Computed values

formula	space group	theory	net Bader charge of oxygen [e]
SmLiO2	P2_1/c	r2SCAN	-1.50
TlLiO2	I4_1/amd	r2SCAN	-1.23